Computed values

1. hexagonal Ta3SeI7 (P63mc): rev-vdW-DF2 computed E_g 0.5 eV
2. InS, sheet, +1.5% uniaxial strain in its plane, at right angles to a shortest lattice vector: rev-vdW-DF2 computed E_g 1.6 eV